Simulation summary

Co6TaHf2Sc3 (space group Cmmm), lattice parameters set to Sc3Hf2TaIr6 values
functional: r²SCAN
longitudinal speed of sound in a polycrystal: 4.563 km/s
transverse speed of sound in a polycrystal: 2.750 km/s
elastic Debye temperature: 353.2 K

LiP3O8 (space group C2/m)
functional: SCAN
hole mass (harmonic mean over directions): 1.729 m_e

Si5C2Sn3 (space group Cm), at 5 GPa
functional: r²SCAN
longest distance from Si to its first shell of neighbours: 2.717 Å
change in volume: -5.152 %

AlCu2AuMg4 (space group C2/m)
functional: GGA-PBEsol
energy of formation: -0.17 eV per atom

HgCd5O6 (space group C2/m), biaxial ε_∥ = -0.8%, (001) plane
functional: optB88-vdW
volume: 13.4 Å³ per atom

LaSiO (space group R-3m)
functional: MS1
energy of formation: -2.21 eV per atom

Nb2Ti2C3 (space group C2/m)
functional: r²SCAN
density of states within about 0.2 eV of the Fermi level: 0.355 states/eV per atom

Fe3Si2 (space group R-3m), biaxial ε_∥ = -1.5%, (0001) plane
functional: r²SCAN
density of states within about 0.2 eV of the Fermi level: 0.481 states/eV per atom
spin polarisation near the Fermi level: -15.82 %
largest spin moment on one atom: 2.186 μB

AlCuIr (space group Imma)
functional: MACE-MPA-0 (machine-learned potential)
energy of formation: -0.16 eV per atom

ordered InAs0.5P0.5 (space group P4/mmm)
functional: GGA-PBEsol
density of states within about 0.2 eV of the Fermi level: 0.572 states/eV per atom

Sn4Fe3Mn (space group R3)
functional: PET-OMat-S (machine-learned potential)
energy of formation: 0.21 eV per atom

Os3Nb (space group Pm-3m)
functional: r²SCAN
volume: 14.9 Å³ per atom